First-principles data

When the AlGaInAs3(11-20) surface (P3m1) (6.3 Å film) is calculated with DFT-PBE, the ionization energy is 5.12 eV.

When Hf substituting for Zr (next to 6 C) in Zr2CN (P4/mmm) (16.7% Hf) is calculated with DFT (LDA), the electronic DOS in a window of about ±0.4 eV centered on the Fermi energy is 0.258 states/eV per atom.